DFT results

## initially bare Al(110), after adsorbing 8.9 Cl per nm², 0.90 nm² cell
r²SCAN+rVV10 results
remark: a rebuilt layer, which a real surface needn't reach; from a provisional projection
mean ICOHP of the intact Al–Al back bonds before modification, for surface Al bonded to 1 Cl of the added atoms: -2.17 eV
mean ICOHP of remaining aluminum–aluminum back bonds after the modification at surface Al attached to 1 added Cl: -2.13 eV